Calculated properties

compound & symmetry & theory & bulk elastic modulus [GPa] \\
\hline
RuGa$_{2}$ & Fddd & r2SCAN meta-GGA & 180 \\
RbInO$_{2}$ & R-3m & r2SCAN meta-GGA & 99 \\
Na$_{3}$CuO$_{2}$ & P4$_{2}$/mnm & r2SCAN meta-GGA & 45 \\
ordered Mg$_{0.5}$Cd$_{0.5}$Te$_{0.5}$S$_{0.5}$ & R3m & r²SCAN+rVV10 & 47 \\
Ti$_{3}$GeC & Cmcm & r2SCAN meta-GGA & 167 \\
HfSi$_{2}$O$_{6}$ & C2/c & DFT (PBEsol) & 98 \\
ZnMnTe2 & P-4m2 & r²SCAN+rVV10 & 47 \\
Cs$_{2}$Pt$_{3}$Se$_{4}$ & Fmmm & r2SCAN meta-GGA & 22 \\
BiInO$_{4}$ & Cmmm & r2SCAN meta-GGA & 157 \\
RbSF$_{5}$ & Pnma & r²SCAN+rVV10 & 20 \\
SrZn$_{2}$P$_{2}$ & P-3m1 & r²SCAN+rVV10 & 72 \\
Fe$_{13}$Ir$_{3}$ & P4/mmm & r2SCAN meta-GGA & 206 \\
Y$_{3}$Co$_{2}$Ge$_{7}$ & Cmmm & r2SCAN meta-GGA & 104 \\
pyrite-type CdS$_{2}$ & - & r²SCAN+rVV10 & 71 \\
BaAuSi & P2$_{1}$3 & r2SCAN meta-GGA & 63 \\
SnSe$_{2}$ & I-42d & r2SCAN meta-GGA & 14 \\
alpha-SrTa$_{2}$O$_{6}$ & - & r2SCAN meta-GGA & 137 \\
Ti$_{2}$VGe$_{2}$ & P4/mbm & r2SCAN meta-GGA & 139 \\
Zr$_{3}$TcPd$_{2}$ & P4/mmm & r2SCAN meta-GGA & 155 \\
Ba$_{3}$Lu$_{2}$O$_{6}$ & I4/mmm & r2SCAN meta-GGA & 97 \\
Ca2Ni(OH)6 & P21/c & r²SCAN+U & 62 \\
ordered Mg$_{0.75}$Cd$_{0.25}$Se & Pmn2$_{1}$ & r²SCAN+rVV10 & 51 \\
HgAs$_{2}$O$_{6}$ & P-31m & r2SCAN meta-GGA & 146 \\
MgHfPd & P4/nmm & r2SCAN meta-GGA & 92 \\